Simulation summary

Zr2Si in I4/mcm by DFT-PBE -> DOS near EF (about ±0.2 eV) 0.544 states/eV per atom
SiGe3O8 in Immm, ε_biax = -3% in the (001) plane by DFT (LDA) -> hole effective mass (harmonic mean over directions) 1.230 m_0, ΔE vs. the undeformed cell 44.39 meV atom⁻¹, avg. in-plane stress (+ = tension) -27.79 GPa